Compound	Symmetry	Case	Theory	Remark	log10 of the bromine solubility (atoms per host atom) at 100 °C	log10 of the bromine solubility (atoms per host atom) at 400 °C	log10 of the bromine solubility (atoms per host atom) at 800 °C
cubic molybdenum (Mo)	Im-3m, no. 229	interstitial Br, p(Br$_2$) = 1 bar, compound formation neglected	r²SCAN+rVV10 on rescaled r²SCAN geometries	not checked against measurements; the small cell strains the interstitial, raising its energy	-120.0	-68.3	-44.2